decomposition of surface-bound CH<sub>3</sub>CHCHC to surface-bound CH<sub>3</sub>CCHC and hydrogen adatom on Ru(10-15); optB88-vdW//rev-vdW-DF2 (remark: not checked against measurements); reaction energy (each species adsorbed separately) -0.35 eV
nitrogen substituting for oxygen in amorphous Ga<sub>2</sub>O<sub>3</sub>, at an O site originally bonded to Ga at 1.82 Å, Ga at 1.84 Å, Ga at 1.89 Å, Fermi level at the conduction band minimum, against ½N2 and ½O2; DD-PBE0 (remark: a learned potential made the glass; not checked against measurements, and a related check on crystals missed; one site in one model); formation energy (charge +1) 6.28 eV; formation energy (charge -1) 2.78 eV